DFT results

We ran PBE on RbSbF6 in Cmcm and found that its atomic volume is 30.6 Å3/atom. We ran r²SCAN+rVV10 with independent particles and HSE06's gap, at long wavelengths on chalcopyrite ZnSnP₂ (gap: HSE06, wavelength: 589, thickness: 500) and found that its long-wavelength refractive index (IPA) is 3.15 and its IPA birefringence Δn(0) in the static limit is 0.024. When Lu₂MnCrO₇ in P4₁ is calculated with r²SCAN+U, the ρ_calc is 7.95 g/cm³ and the energy relative to competing phases is 13 meV atom⁻¹. We ran PBE on Cs₃TeI in Pnma and found that its ΔEf is -1.20 eV/atom. When OH₂BrCl₃ in Cm is calculated with r²SCAN, the atomic volume is 24.4 Å3/atom. When Pb₂GaCl₇ in Pmn2₁ is calculated with r²SCAN+rVV10, the atomic volume is 28.6 Å3/atom. We ran a fit to the RPA's screening (on r²SCAN's bands) on Cs2SnTeS2 in C2/m and found that its inverse screening radius is 1.13 Å⁻¹. We ran r²SCAN+U on NiO in P63/mmc and found that its max. AM spin splitting is 0.15 eV and its energy by which the lowest altermagnetic ordering is favored over its best non-AM competitor is 11.2 meV per magnetic atom.